* Y1 Zn5 in P6/mmm: r2SCAN imaginary part of the interband dielectric function at 3 eV 23, imaginary part of the interband dielectric function at 5 eV 7.9